DFT results

At the r2SCAN+rVV10 level, the band of the C-C stretch of CH bonded to two C (mixed with the bend of CH bonded to two C; the 3rd highest in wavenumber of 4 such; one mode per cell) at the reacting site after the step Si-H* + SiPh(OMe)3 → Si-SiPh(OMe)2* + MeOH on dimerized Si(100) slab (2×1 reconstruction, one terminal H per dimer atom) (lateral cell size 1.2 nm²) (remark: not checked against measurements; the product may have lower forms) shows an IIR per cell (E ⊥ surface) of 0.3 km/mol.